{"formula": "Ti4Nb2CN5", "sg": "C2/m", "case": "substitutional O on the N site (site 3 of 3), 1 in every 15 substituted", "xc": "TM", "remark": "doubtful: it includes the strain energy of another functional's geometry", "substitution energy [eV]": -1.7}
{"formula": "Ag3Cu2Al3", "sg": "P3m1", "case": "(11-20) surface, 5.7 Å film", "xc": "HSE", "theoretical band gap [eV]": 0.0}
{"formula": "Zr2WTi2C5", "sg": "R3m", "xc": "OFR2", "density of states within about 0.4 eV of the Fermi level [states/eV per atom]": 0.256}
{"formula": "TiOsRuSi", "sg": "F-43m", "case": "B substituting for Si, 1 in 8", "xc": "r²SCAN", "substitution energy [eV]": 2.9}
{"formula": "Ti3MnRh2", "sg": "P4/mmm", "xc": "r2SCAN+SOC", "density of states within about 0.4 eV of the Fermi level [states/eV per atom]": 0.700}
{"formula": "TaMoS2Se2", "sg": "P2/m", "xc": "LDA", "theoretical band gap [eV]": 0.0}
{"formula": "AgCoCl3", "case": "neutral Ag vacancy defect in a sheet, 20-site supercell", "xc": "HSE", "remark": "not the ground state", "theoretical widest gap near the Fermi level [eV]": 2.348, "theoretical gap between filled and empty levels [eV]": 0.000, "net spin moment of the cell [μB]": 13, "largest spin moment on one atom [μB]": 2.562}
{"formula": "SnZrBr6", "sg": "R-3", "case": "(11-20) face, 6.8 Å thick film", "xc": "HISS", "remark": "doubtful: it includes the strain energy of another functional's geometry", "surface energy [J/m²]": 0.1}
{"formula": "Ag5Al2", "sg": "R-3m", "xc": "MACE-MPA-0 (machine-learned potential)", "bulk modulus [GPa]": 78}
{"formula": "TaMo2Si6", "sg": "C222", "case": "neutral Si vacancy defect (next to 2 Mo, 5 Si and 3 Ta), 36-site supercell", "xc": "r²SCAN", "density of states within about 0.4 eV of the Fermi level [states/eV per atom]": 0.340}
{"formula": "ordered GaP0.8Sb0.2", "sg": "R3m", "case": "substitutional As on the P site (site 2 of 4), 1 in every 16 substituted", "xc": "GGA-PBEsol", "theoretical gap between filled and empty levels [eV]": 0.000}
{"formula": "Au5Ag6Ga", "sg": "Immm", "xc": "r²SCAN", "formation energy [eV per atom]": -0.1}